Computed values

## baddeleyite-type hafnium dioxide, Si–Ti complex (Si_Hf–Ti_Hf), charge +1, spin 1/2, about C1 symmetry, nucleus: Ti with 6 O at 1.81 to 2.28 Å, part of the defect, 3.16 Å from the atom with the most spin
PBEsol on HSE06 geometries results
remark: not checked against measurements; a lower, rearranged state exists
⁴⁷Ti quadrupolar coupling constant: 31.1 MHz

## 4H-silicon carbide, Ti–N complex (Ti_Si–N_i), 4H polytype, charge 0, spin 1/2, on the quasi-cubic site of Si, about Cs symmetry, nucleus: Ti with 1 N at 1.92 Å and 4 C at 2.01 to 2.06 Å, part of the defect, 1.92 Å from the atom with the most spin
r²SCAN on HSE06 geometries results
remark: not checked against measurements
⁴⁷Ti quadrupolar coupling constant: -48.5 MHz

## rutile (titania), Ru substituting for Ti (Ru_Ti), charge 0, spin 1, about D2h symmetry, nucleus: Ti with 6 O at 1.91 to 1.99 Å, 3.59 Å from the atom with the most spin, mean of 4 alike
DFT-HSE06 results
remark: not checked against measurements
⁴⁷Ti quadrupolar coupling constant: -18.5 MHz
quadrupolar asymmetry parameter ηQ: 0.28

## ordered Hf0.5Zr0.5O2 (Pc, no. 7), Al–Ti complex (Al_Hf–Ti_Hf), polar orthorhombic phase, Hf and Zr in alternate (001) planes, charge 0, spin 1/2, about C1 symmetry, nucleus: Ti with 7 O at 1.84 to 2.71 Å, part of the defect, 2.71 Å from the atom with the most spin
r²SCAN on HSE06 geometries results
remark: not checked against measurements; a lower, rearranged state exists
⁴⁷Ti quadrupolar coupling constant: 46.7 MHz